{"compound": "CaCuZn2Se4", "space_group": "I-42m", "system": "+1.2% uniaxial strain along [110]", "method": "vdW-DF-C09", "remark": "doubtful: the average over energy may be far from the value at the Fermi level itself, and can even change the other way", "near-Fermi-level density of states (DOS, window half-width ≈ 0.2 eV) [states/eV per atom]": 0.968}